Simulation summary

r2SCAN molecular dynamics run on monoclinic HfO2(-111) after fluorination to a coverage of 18.3 F/nm², one impact of a neutral 50 eV Ar atom, incident along the normal, aimed at a point 0.1 Å from the middle of the widest gap between the top atoms, on a line that passes 1.73 Å from F 1.0 Å above the top and 1.85 Å from F 0.3 Å above the top, slab at 0 K (remark: not checked against measurements; one trajectory, not a mean) finished: number of the slab's bonds left broken (between the atoms that remain, after relaxing) = 12, number of new bonds in the slab (between the atoms that remain, after relaxing) = 7